Simulation summary

We ran DFT (PBEsol) on Ti3IrSi4 (Pm, monoclinic) and found that its volume per atom is 14.1 Å³ per atom.